We ran r²SCAN+rVV10 on TbN (100) covered by La2O2Se (0001) and found that its interface separation energy is 1.32 J m⁻², its minimum distance across the interface d_min is 2.24 Å and its interfacial dipole is -0.126 eV. When Al0.6875Ga0.3125As/In0.375Ga0.625As on GaAs(001) is calculated with HSE06 + spin-orbit coupling, the CBM of In0.375Ga0.625As relative to Al0.6875Ga0.3125As is -0.594 eV, the VBM of Al0.6875Ga0.3125As relative to In0.375Ga0.625As is -0.537 eV, the theoretical band gap of Al0.6875Ga0.3125As is 1.95 eV and the theoretical band gap of In0.375Ga0.625As is 0.823 eV. We ran r²SCAN+rVV10 on LaTaO4 (001) covered by V3B2 (100) (remark: this method failed a lab check: work of separation) and found that its interface separation energy is 2.72 J m⁻². When P6222 NbSi2(10-10) on Fm-3m K2PtCl6(110) is calculated with r²SCAN+rVV10, the minimum distance across the interface d_min is 2.40 Å and the interfacial dipole is -1.72 eV. When LaInO3 (100)/BaWO4 (001) is calculated with r²SCAN+rVV10 with HSE06 band edges, the VBM of LaInO3 relative to BaWO4 is 1.54 eV and the CBM of LaInO3 relative to BaWO4 is -0.323 eV. We ran r²SCAN+rVV10 with HSE06 band edges on P63mc GaN(11-20) on P-4m2 InGaP2(112) [zincblende (110)] and found that its VBM of GaN relative to InGaP2 is -1.36 eV and its CBM of GaN relative to InGaP2 is 0.0634 eV. When Fd-3m Si(111) on P-3m1 Ba5Ta4O15(0001) is calculated with r²SCAN+rVV10 with HSE06 band edges, the VBM of Si relative to Ba5Ta4O15 is 0.944 eV and the CBM of Si relative to Ba5Ta4O15 is -2.29 eV. We ran r²SCAN+rVV10 on Cmcm ScGe2(010) on I41/amd TaBO4(110) (remark: this method failed a lab check: work of separation) and found that its interface separation energy is 1.45 J m⁻².